Simulation summary

[LAK on r2SCAN geometries] amorphous In-Ga-O with In:Ga = 3:1, O atom (bonded to 4 In; 3.51 Å from the defect) at an O vacancy (charge 0; the missing O was bonded to 2 In and 2 Ga; nearest metals Ga at 1.5 Å, Ga at 1.7 Å, In at 2.5 Å, In at 2.7 Å and In at 3.6 Å) (remark: such values missed their lab check; a learned potential made the glass): electric quadrupole coupling constant C_Q of the O-17 nucleus = -1.53 MHz
[LAK on r2SCAN geometries] amorphous In-Ga-Zn-O (In:Ga:Zn = 1:1:4), O atom (bonded to 1 In, 1 Ga and 2 Zn at 1.86 to 2.40 Å), defect-free, quenched sample 6 (remark: such values missed their lab check; a learned potential made the glass): electric quadrupole coupling constant C_Q of the O-17 nucleus = -3.13 MHz
[LAK on r2SCAN geometries] amorphous In-Ga-O with In:Ga = 2:1, O atom (bonded to 4 In; 3.71 Å from the defect) at an O vacancy holding one H (charge +1; as H on metal; the missing O was bonded to 2 In and 1 Ga; nearest metals Ga at 1.9 Å, In at 2.1 Å, In at 2.2 Å, In at 3.4 Å and In at 3.6 Å) (remark: such values missed their lab check; a learned potential made the glass): electric quadrupole coupling constant C_Q of the O-17 nucleus = 2.48 MHz
[r2SCAN with semicore states] amorphous In-Ga-O with In:Ga = 1:5, O atom (bonded to 3 Ga at 1.90 to 1.95 Å), defect-free, quenched sample 3 (remark: such values missed their lab check; a learned potential made the glass): electric quadrupole coupling constant C_Q of the O-17 nucleus = 6.62 MHz
[LAK on r2SCAN geometries] amorphous In-Ga-Zn-O (In:Ga:Zn = 1:4:1), O atom (bonded to 2 In and 1 Ga; 3.34 Å from the defect) at an O vacancy holding one H (charge +1; as H on metal; the missing O was bonded to 1 In and 2 Ga; nearest metals Ga at 1.8 Å, Ga at 1.9 Å, In at 2.4 Å, Ga at 3.2 Å and Ga at 3.5 Å) (remark: such values missed their lab check; a learned potential made the glass): electric quadrupole coupling constant C_Q of the O-17 nucleus = 5.00 MHz
[LAK on r2SCAN geometries] amorphous In-Ga-Zn-O (In:Ga:Zn = 1:3:6), O atom (bonded to 1 In, 1 Ga and 1 Zn at 1.82 to 2.06 Å) (the 2nd highest in coupling of 3 such), defect-free, quenched sample 7 (remark: such values missed their lab check; a learned potential made the glass): electric quadrupole coupling constant C_Q of the O-17 nucleus = 4.95 MHz
[HSE06 on r2SCAN geometries] amorphous Ga-Zn-O with Ga:Zn = 2:1, O atom (bonded to 1 Ga and 2 Zn; 2.53 Å from the defect) at an O vacancy (charge 0; the missing O was bonded to 2 Ga and 1 Zn; nearest metals Ga at 1.4 Å, Ga at 1.7 Å, Zn at 2.3 Å, Ga at 3.1 Å and Ga at 3.1 Å) (remark: such values missed their lab check; a learned potential made the glass): electric quadrupole coupling constant C_Q of the O-17 nucleus = 3.97 MHz
[r2SCAN] amorphous Ga-Zn-O with Ga:Zn = 1:2, O atom (of a hydroxyl; neighbours Zn at 1.94 Å (which has 4 O), Zn at 2.05 Å (4 O), Zn at 2.25 Å (3 O); H at 0.969 Å; 0.97 Å from the defect) at interstitial H (charge -1; as a hydroxyl; nearest metals Zn at 2.3 Å, Zn at 2.4 Å, Zn at 2.4 Å, Zn at 2.7 Å and Ga at 2.9 Å) (remark: such values missed their lab check; a learned potential made the glass; it may ionize in a larger cell; metals trap two of the electrons, and in HSE06 such forms are almost never as stable as charge +1; includes a lasting rearrangement of the glass): electric quadrupole coupling constant C_Q of the O-17 nucleus = -5.83 MHz, quadrupolar asymmetry = 0.69
[r2SCAN] amorphous Ga-Zn-O with Ga:Zn = 1:1, O atom (bonded to 2 Ga and 1 Zn; 2.91 Å from the defect) at an O vacancy (charge 0; the missing O was bonded to 2 Ga and 1 Zn; nearest metals Zn at 1.5 Å, Ga at 1.6 Å, Ga at 2.5 Å, Zn at 3.0 Å and Ga at 3.3 Å) (remark: such values missed their lab check; a learned potential made the glass): electric quadrupole coupling constant C_Q of the O-17 nucleus = 4.48 MHz, quadrupolar asymmetry = 0.76
[LAK on r2SCAN geometries] amorphous Ga-Zn-O with Ga:Zn = 5:1, O atom (bonded to 2 Ga and 1 Zn; 2.71 Å from the defect) at an O vacancy holding one H (charge -1; as H on metal; the missing O was bonded to 3 Ga; nearest metals Ga at 1.6 Å, Ga at 2.1 Å, Ga at 2.2 Å, Zn at 3.2 Å and Ga at 3.6 Å) (remark: such values missed their lab check; a learned potential made the glass; metals trap two of the electrons): electric quadrupole coupling constant C_Q of the O-17 nucleus = 5.43 MHz
[r2SCAN] amorphous In-Ga-Zn-O (In:Ga:Zn = 2:3:1), O atom (bonded to 3 In; 3.19 Å from the defect) at an O vacancy holding one H (charge +1; as H on metal; the missing O was bonded to 2 In and 2 Ga; nearest metals Ga at 1.9 Å, Ga at 2.4 Å, In at 2.4 Å, In at 2.8 Å and In at 3.4 Å) (remark: such values missed their lab check; a learned potential made the glass): electric quadrupole coupling constant C_Q of the O-17 nucleus = 6.30 MHz, quadrupolar asymmetry = 0.33
[LAK on r2SCAN geometries] amorphous In-Ga-Zn-O (In:Ga:Zn = 1:1:2), O atom (bonded to 2 In and 2 Zn at 1.90 to 2.34 Å), defect-free, quenched sample 7 (remark: such values missed their lab check; a learned potential made the glass): electric quadrupole coupling constant C_Q of the O-17 nucleus = 2.20 MHz
[r2SCAN] amorphous In-Ga-Zn-O (In:Ga:Zn = 5:1:6), O atom (bonded to 1 In and 3 Zn; 2.51 Å from the defect) at an O vacancy with one H 2.5 Å away (charge -1; as H on metal; the missing O was bonded to 2 In and 2 Zn; the metals nearest to the vacant site are In at 1.6 Å, In at 1.9 Å, In at 2.5 Å, Zn at 2.5 Å and Zn at 2.8 Å) (remark: such values missed their lab check; a learned potential made the glass; it may ionize in a larger cell; metals trap two of the electrons, and in HSE06 such forms are almost never as stable as charge +1; includes a lasting rearrangement of the glass): electric quadrupole coupling constant C_Q of the O-17 nucleus = 2.30 MHz, quadrupolar asymmetry = 0.78
[LAK on r2SCAN geometries] amorphous In-Ga-Zn oxide (In:Ga:Zn = 2:1:1), O atom (bonded to 3 In and 1 Zn at 2.04 to 2.26 Å), defect-free, quenched sample 8 (remark: such values missed their lab check; a learned potential made the glass): electric quadrupole coupling constant C_Q of the O-17 nucleus = -3.31 MHz
[LAK on r2SCAN geometries] amorphous In-Ga-Zn oxide (In:Ga:Zn = 3:1:2), O atom (bonded to 2 In, 1 Ga and 1 Zn; 3.78 Å from the defect) at interstitial H (charge -1; as H on metal; nearest metals Zn at 1.7 Å, In at 1.9 Å, In at 2.2 Å, In at 2.8 Å and In at 3.2 Å) (remark: such values missed their lab check; a learned potential made the glass; usually not the lowest form at this charge): electric quadrupole coupling constant C_Q of the O-17 nucleus = 1.55 MHz
[LAK on r2SCAN geometries] amorphous In-Ga-Zn oxide (In:Ga:Zn = 1:3:2), O atom (bonded to 2 Ga and 1 Zn; 2.87 Å from the defect) at an O vacancy holding two H (charge 0; as two H on metals; the missing O was bonded to 1 Ga and 3 Zn; nearest metals Zn at 1.7 Å, Zn at 2.0 Å, Ga at 2.3 Å, Zn at 2.9 Å and Ga at 3.2 Å) (remark: such values missed their lab check; a learned potential made the glass): electric quadrupole coupling constant C_Q of the O-17 nucleus = 3.76 MHz
[HSE06 on r2SCAN geometries] amorphous In-Zn oxide (In:Zn = 1:3), O atom (bonded to 2 In and 1 Zn; 3.71 Å from the defect) at an O vacancy with one H 3.4 Å away (charge -1; as H on metal; the missing O was bonded to 4 Zn; the metals nearest to the vacant site are In at 1.8 Å, Zn at 1.9 Å, Zn at 1.9 Å, Zn at 2.7 Å and Zn at 3.1 Å) (remark: such values missed their lab check; a learned potential made the glass; it may ionize in a larger cell; metals trap two of the electrons, and in HSE06 such forms are almost never as stable as charge +1; the sign means little, as η is near 1): electric quadrupole coupling constant C_Q of the O-17 nucleus = -3.22 MHz
[r2SCAN] amorphous In-Ga-Zn oxide (In:Ga:Zn = 3:1:1), O atom (bonded to 2 In and 1 Ga; 2.91 Å from the defect) at interstitial H (charge +1; as a hydroxyl; nearest metals Zn at 2.2 Å, In at 2.4 Å, In at 2.6 Å, Ga at 2.6 Å and In at 2.9 Å) (remark: such values missed their lab check; a learned potential made the glass): electric quadrupole coupling constant C_Q of the O-17 nucleus = 3.84 MHz, quadrupolar asymmetry = 0.22
[HSE06 on r2SCAN geometries] amorphous In-Ga-O with In:Ga = 1:2, O atom (bonded to 1 In and 2 Ga; to 1 In and 3 Ga without the defect; 3.62 Å from the defect) at an O vacancy (charge 0; the missing O was bonded to 2 In and 1 Ga; nearest metals Ga at 1.4 Å, In at 2.1 Å, In at 2.5 Å, Ga at 2.9 Å and Ga at 3.3 Å) (remark: such values missed their lab check; a learned potential made the glass): electric quadrupole coupling constant C_Q of the O-17 nucleus = 5.85 MHz
[r2SCAN] amorphous In-Zn oxide (In:Zn = 2:1), O atom (bonded to 3 In and 1 Zn; 3.70 Å from the defect) at interstitial H (charge -1; as a hydroxyl; nearest metals In at 2.4 Å, In at 2.5 Å, In at 2.6 Å, Zn at 2.6 Å and In at 2.9 Å) (remark: such values missed their lab check; a learned potential made the glass; the structure isn't a minimum in HSE06; it may ionize in a larger cell; metals trap two of the electrons, and in HSE06 such forms are almost never as stable as charge +1; includes a lasting rearrangement of the glass; the sign means little, as η is near 1): electric quadrupole coupling constant C_Q of the O-17 nucleus = 2.14 MHz, quadrupolar asymmetry = 0.97
[r2SCAN] amorphous In-Ga-Zn-O (In:Ga:Zn = 2:1:2), O atom (bonded to 2 In and 2 Ga; 3.93 Å from the defect) at interstitial H (charge -1; as a hydroxyl; nearest metals Zn at 2.4 Å, Zn at 2.5 Å, In at 2.7 Å, In at 2.9 Å and In at 3.0 Å) (remark: such values missed their lab check; a learned potential made the glass; it may ionize in a larger cell; metals trap two of the electrons, and in HSE06 such forms are almost never as stable as charge +1; includes a lasting rearrangement of the glass): electric quadrupole coupling constant C_Q of the O-17 nucleus = -3.68 MHz, quadrupolar asymmetry = 0.76
[HSE06 on r2SCAN geometries] amorphous In-Ga-Zn-O (In:Ga:Zn = 10:1:1), O atom (bonded to 4 In; 3.13 Å from the defect) at interstitial H (charge -1; as H on metal; nearest metals In at 1.8 Å, In at 2.8 Å, Zn at 2.9 Å, Ga at 3.2 Å and In at 3.2 Å) (remark: such values missed their lab check; a learned potential made the glass; usually not the lowest form at this charge; includes a lasting rearrangement of the glass): electric quadrupole coupling constant C_Q of the O-17 nucleus = -1.78 MHz
[LAK on r2SCAN geometries] amorphous form of Ga₂O₃, O atom (bonded to 3 Ga; 3.44 Å from the defect) (the lower in coupling of 2 such) at an O vacancy (charge +2; the missing O was bonded to 3 Ga; nearest metals Ga at 2.1 Å, Ga at 2.2 Å, Ga at 3.0 Å, Ga at 3.1 Å and Ga at 3.3 Å) (remark: such values missed their lab check; a learned potential made the glass): electric quadrupole coupling constant C_Q of the O-17 nucleus = 4.71 MHz
[HSE06 on r2SCAN geometries] amorphous In-Zn-O with In:Zn = 1:2, O atom (bonded to 1 In and 3 Zn; 2.66 Å from the defect) at an O vacancy holding two H (charge +2; as one H on metal and a hydroxyl; the missing O was bonded to 2 In and 2 Zn; nearest metals Zn at 1.9 Å, In at 2.4 Å, Zn at 2.7 Å, In at 2.7 Å and Zn at 3.1 Å) (remark: such values missed their lab check; a learned potential made the glass; the sign means little, as η is near 1): electric quadrupole coupling constant C_Q of the O-17 nucleus = 2.71 MHz
[HSE06 on r2SCAN geometries] amorphous In-Ga-Zn-O (In:Ga:Zn = 4:1:1), O atom (bonded to 3 In and 1 Zn; 3.53 Å from the defect) at interstitial H (charge -1; as H on metal; nearest metals Zn at 1.6 Å, In at 1.9 Å, Ga at 2.8 Å, In at 2.9 Å and Ga at 3.0 Å) (remark: such values missed their lab check; a learned potential made the glass; usually not the lowest form at this charge; includes a lasting rearrangement of the glass): electric quadrupole coupling constant C_Q of the O-17 nucleus = -2.16 MHz
[r2SCAN] amorphous In-Zn oxide (In:Zn = 1:1), O atom (bonded to 4 In; 3.51 Å from the defect) at an O vacancy with one H 4.1 Å away (charge -1; as H on metal; the missing O was bonded to 2 In and 2 Zn; the metals nearest to the vacant site are Zn at 1.6 Å, In at 1.8 Å, In at 2.5 Å, In at 3.1 Å and Zn at 3.3 Å) (remark: such values missed their lab check; a learned potential made the glass; metals trap two of the electrons, and in HSE06 such forms are almost never as stable as charge +1): electric quadrupole coupling constant C_Q of the O-17 nucleus = 2.42 MHz, quadrupolar asymmetry = 0.24
[LAK on r2SCAN geometries] amorphous In-Zn-O with In:Zn = 1:5, O atom (bonded to 4 Zn; 3.44 Å from the defect) at interstitial H (charge +1; as a hydroxyl; nearest metals Zn at 2.4 Å, Zn at 2.4 Å, Zn at 2.5 Å, Zn at 2.6 Å and Zn at 2.7 Å) (remark: such values missed their lab check; a learned potential made the glass; includes a lasting rearrangement of the glass): electric quadrupole coupling constant C_Q of the O-17 nucleus = -2.08 MHz
[r2SCAN] amorphous In-Ga-Zn-O (In:Ga:Zn = 2:1:3), O atom (bonded to 2 In, 1 Ga and 1 Zn; to 2 In, 1 Ga and 2 Zn without the defect; 3.17 Å from the defect) at interstitial H (charge -1; as a hydroxyl; nearest metals Zn at 2.5 Å, Ga at 2.7 Å, Zn at 2.7 Å, In at 2.9 Å and In at 2.9 Å) (remark: such values missed their lab check; a learned potential made the glass; it may ionize in a larger cell; metals trap two of the electrons, and in HSE06 such forms are almost never as stable as charge +1; includes a lasting rearrangement of the glass): electric quadrupole coupling constant C_Q of the O-17 nucleus = -1.18 MHz, quadrupolar asymmetry = 0.59
[LAK on r2SCAN geometries] amorphous In-Ga-Zn-O (In:Ga:Zn = 1:2:1), O atom (bonded to 2 Ga and 2 Zn; 3.68 Å from the defect) at an O vacancy (charge 0; the missing O was bonded to 2 Ga and 2 Zn; nearest metals Ga at 1.3 Å, Zn at 1.8 Å, Zn at 2.0 Å, Ga at 2.4 Å and Ga at 3.2 Å) (remark: such values missed their lab check; a learned potential made the glass; includes a lasting rearrangement of the glass): electric quadrupole coupling constant C_Q of the O-17 nucleus = 3.02 MHz
[LAK on r2SCAN geometries] amorphous Ga-Zn-O with Ga:Zn = 1:5, O atom (bonded to 4 Zn; 3.47 Å from the defect) at interstitial H (charge -1; as a hydroxyl; nearest metals Zn at 2.3 Å, Zn at 2.3 Å, Zn at 2.4 Å, Zn at 2.4 Å and Zn at 2.5 Å) (remark: such values missed their lab check; a learned potential made the glass; it may ionize in a larger cell; metals trap two of the electrons, and in HSE06 such forms are almost never as stable as charge +1; includes a lasting rearrangement of the glass): electric quadrupole coupling constant C_Q of the O-17 nucleus = 2.78 MHz